1. Ba3VO6 (Cmc21): r²SCAN formation energy per atom -2.8 eV atom⁻¹
2. MgSnAsP (I212121): strained cells' levels (r2SCAN, without spin-orbit coupling) electron deformation potential 4.4 eV
3. orthorhombic ScFe4Si2 (Pnnm, no. 58), (1 1 0)-oriented surface: r²SCAN specific surface energy 2.1 J m-2
4. orthorhombic SrPtIn (Pnma, no. 62): r²SCAN D_calc 8.98 g/cm3, energy relative to the most stable decomposition products -17 meV per atom, atomisation energy per atom 4.17 eV atom⁻¹, Fermi-level density of states 0.48 per eV per atom
5. triclinic Y2CuGe4O12 (P-1, no. 2): Boltzmann equation in r2SCAN coherence fraction κ_C/(κ_P + κ_C) at 300 K from r2SCAN BTE calculations 11.17 %, mean relative spectral width of the phonon modes at 300 K from Boltzmann transport theory at the r²SCAN level 2.13 %
6. tetragonal Cd4TeSeS2 (I-4, no. 82): r2SCAN+rVV10 formation energy per atom -0.7 eV atom⁻¹
7. Zr2Fe3Si (P63/mmc): r²SCAN ratio of the two largest principal plasma energies (smaller/larger) 0.69, solar absorptivity of a planar surface 41 %, daylight transmittance at a film thickness of 10 nm 18 %, negative of the ratio of the real to the imaginary part of the permittivity at 633 nm 0.01, reflectance R at λ = 633 nm 60 %, reflectance contrast between polarisations at 633 nm 1 points
8. orthorhombic Ca4Rh5P5 (Cmcm, no. 63): r2SCAN+rVV10 mean atomic volume 18 Å3/atom